DFT results

Ir5Rh4 in I4/mmm, (001) surface, 5.7 Å film by r2SCAN+SOC (remark: doubtful: it includes the strain energy of another functional's geometry) -> surface energy γ 2.92 J m-2
Sr3Ti2O6 (strontium titanium oxide) in No. 139, (101)-oriented surface, 7.6 Å film by AM05 (remark: doubtful: it includes the strain energy of another functional's geometry) -> surface energy γ 1.03 J m-2
Pd2In in Pnma, (100) surface, 11.3 Å film by PET-OMAD-S (machine-learned potential) -> surface energy γ 1.36 J m-2
CdO (cadmium oxide) in No. 223, (001)-oriented surface, 11.4 Å film by HSE -> surface energy γ 0.88 J m-2; vs expt.: CdO (Fm-3m): mean surface energy = 0.5 J/m² (rough surface enthalpy from heat of dissolution of powder, heat of solution calorimetry)
TiNiAl2 in Cmcm, (001) surface, 6.2 Å film by GGA-PBEsol -> surface energy γ 2.37 J m-2
Y2RhPd intermetallic in No. 225, (110)-oriented surface, 7.3 Å film by GGA-PBEsol -> surface energy γ 1.29 J m-2
TaCoNiSi3 (tantalum cobalt nickel silicide) in No. 160, (11-20)-oriented surface, 7.7 Å film by r²SCAN -> surface energy γ 2.12 J m-2
Ti2TaMo3 in P4mm, (110) surface, 4.4 Å film by BEEF-vdW (remark: doubtful: it includes the strain energy of another functional's geometry) -> surface energy γ 2.45 J m-2
Sc4CoNi3 intermetallic in No. 123, (110)-oriented surface, 6.6 Å film by r²SCAN (remark: doubtful) -> surface energy γ 1.62 J m-2
Au, (0001)-oriented surface, 9.8 Å film by LDA (remark: doubtful: it includes the strain energy of another functional's geometry) -> surface energy γ 1.16 J m-2; vs expt.: Au (fcc, Fm-3m): mean surface energy = 1.4 J/m²
GdVO3 in Pnma, (001) surface, 7.9 Å film by HSE (remark: not the ground state; doubtful: it includes the strain energy of another functional's geometry) -> surface energy γ 1.43 J m-2
CaCuIn2 in Cmcm, (010) surface, 10.6 Å film by r²SCAN -> surface energy γ 0.67 J m-2